PtCo$_2$ [C2/m, #12] by PBEsol+SOC => total magnetic moment per atom 1.24 Bohr magnetons per atom